Calculations on γ-Ca2SiO4 (space group Pnma) with r²SCAN yield a rigidity modulus of 53 GPa and a Young's modulus (Y) of 135 GPa. When Ca2SiO4 (phase not stated) is measured, the Young's modulus is 140 GPa.

Calculations on La2InGa2 (space group No. 65) with r²SCAN yield a net magnetization of 0.00 μ_B/atom.

Calculations on Mg2BiN (space group R-3m) with r2SCAN+rVV10 yield a ΔEf of -0.66 eV atom⁻¹.

Calculations on Li2TlBi (space group Fm-3m) with r²SCAN yield a net magnetization of 0.00 μ_B/atom.

Calculations on MgCuAs (space group No. 216) with the RPA on a second structure type (on r2SCAN's orbitals) yield a relative energy of the ZrBeSi-type phase in the random-phase approximation of 38 meV atom⁻¹.

With r2SCAN+rVV10, we obtain for SrMg5P4 (space group No. 164) a volume per atom of 21.1 A^3/atom.

Calculations on AsF5 (space group P63/mmc) with r2SCAN+rVV10 yield a calculated density of 3.43 g/cm³, an energy above the lowest-energy combination of other phases of -328 meV atom⁻¹ and a cohesive energy Ec of 3.45 eV atom⁻¹.

Calculations on LiGe3SbTe5 (space group No. 160) with HSE06+D3 yield a net magnetization of 0.00 μ_B/atom.

With G0W0 with the Bethe-Salpeter equation (from r2SCAN), we obtain for rubidium calcium trifluoride (space group No. 221) a lowest direct exciton energy (G0W0+BSE) of 9.84 eV and a calculated exciton binding energy included in the optical gap of 1.33 eV.

With r²SCAN, we obtain for Fe6Zn (space group No. 166) a net magnetization of 2.20 μ_B/atom.

Calculations on Ca3MgTe4 (space group No. 65) with r²SCAN yield a calculated density of 4.39 g/cm³, an energy above the lowest-energy combination of other phases of 39 meV atom⁻¹ and a cohesive energy Ec of 3.80 eV atom⁻¹.

With r2SCAN+rVV10, we obtain for the (001) surface of Pd4AgTe (space group P21/m) a workfunction of 4.61 eV.

With r²SCAN, we obtain for Al2SiTe (space group No. 12) (ISPIN = 1) a calculated density of 3.28 g/cm³ and a cohesive energy Ec of 3.73 eV atom⁻¹.

With diffusion Monte Carlo on cohesion (with LDA's fixed nodes), we obtain for CsCl-type potassium bromide a diffusion Monte Carlo cohesive energy of 3.15 eV atom⁻¹. When KBr (Fm-3m) is measured, the cohesive energy is 142 kcal/mol (six-coordinate structure).

With GGA-PBEsol, we obtain for Ce2Ru2Sn (space group No. 65) an energy to promote an f electron to empty band states (Hubbard-I limit) of 0.7 eV.

With r2SCAN, for its lowest face, we obtain for silicon monoselenide (space group No. 36) a surface energy γ of 0.04 J/m2 and a surface IP of 4.92 eV.

With AFQMC on cohesion (against r2SCAN), we obtain for CsSbO2 (space group No. 15) a change in cohesive energy on going from DFT to auxiliary-field QMC of 0.04 eV atom⁻¹.

Calculations on Ni3In2S2 shandite with r²SCAN yield a ΔEf of -0.49 eV atom⁻¹.

Calculations on Rh2Al9 (space group No. 14) with r²SCAN yield a calculated density of 4.25 g/cm³, an energy above the lowest-energy combination of other phases of -5 meV atom⁻¹, a cohesive energy Ec of 4.45 eV atom⁻¹ and a density of states at the Fermi energy of 0.20 per eV per atom.

With r²SCAN, we obtain for Ca2MnIr3 (space group R-3m) a rigidity modulus of 54 GPa and a Young's modulus (Y) of 144 GPa.

With r²SCAN, we obtain for Zr3Si2 (space group P4/mbm) a ΔEf of -0.93 eV atom⁻¹. Experimentally, it has a formation enthalpy of -385 kJ/mol (298 K).

Calculations on Fe6Ga2Al (space group No. 12) with r²SCAN yield a rigidity modulus of 65 GPa and a Young's modulus (Y) of 170 GPa.

With r2SCAN+rVV10, we obtain for KNbS2 (space group P63/mmc) a rigidity modulus of 52 GPa and a Young's modulus (Y) of 128 GPa.

With r²SCAN, we obtain for Ti2V2C3 (space group R-3m) a calculated band gap Eg of 0.00 eV.